DFT results

TiO2 (I-42d); r2SCAN; magnetic moment: 0.0 μB per atom
rhombohedral Cu4OsNb3O12 (R-3, No. 148); r2SCAN+U; magnetic moment: 0.0 μB per atom